First-principles data

1. Ru (space group P63/mmc), free-standing 0.64 nm thick (0001) film, 3 atomic layers, 300 K, current along [11-20]: PBEsol on rescaled r2SCAN geometries (remark: not checked against measurements) width-normalised Sharvin conductance GSh/W 13.6 G₀/nm, ballistic conductance per unit cross-sectional area 1.66 ×10¹⁵ S/m², Sharvin conductance per unit area relative to the bulk value 1.13, (σ/τ)/(σ/τ)_bulk at equal constant τ 0.974